DFT results

Compound, Symmetry, Method, Result
beta-PbO, Pbcm, an optimally tuned hybrid (PBE-based), optimally tuned short-range exact-exchange fraction 16.6 %; spread of the Wannier function used for tuning 3.09 Å²
RbBaMnO4, Pnma, r²SCAN+U, E_f -2.24 eV atom⁻¹